DFT results

We ran ωB97M-V//ωB97X-D3(BJ) on gaseous TaF(OH) (name: fluoro(hydroxo)tantalum) (remark: a ground state's spin is unsure) and found that its Ta 6s component of the MO hosting the attached electron after geometry relaxation of the anion is 72 %, its Ta 5d component of the MO hosting the attached electron after geometry relaxation of the anion is 21 %, its excess-electron orbital weight outside the occupied free-atom shells (relaxed anion) is 7 % and its excess-electron orbital RMS radius (optimised anion) is 2.4 angstrom.
We ran ωB97M-V//ωB97X-D3(BJ) on gaseous TaOF2 (name: difluorooxotantalum) and found that its Ta 6s component of the MO hosting the attached electron after geometry relaxation of the anion is 49 %, its Ta 5d component of the MO hosting the attached electron after geometry relaxation of the anion is 48 % and its excess-electron orbital RMS radius (optimised anion) is 1.8 angstrom.
When gaseous TaClBr (name: bromochlorotantalum) is calculated with ωB97M-V//ωB97X-D3(BJ) (remark: a ground state's spin is unsure), the Ta 6s component of the MO hosting the attached electron after geometry relaxation of the anion is 61 %, the Ta 5d component of the MO hosting the attached electron after geometry relaxation of the anion is 35 % and the excess-electron orbital RMS radius (optimised anion) is 2.1 angstrom.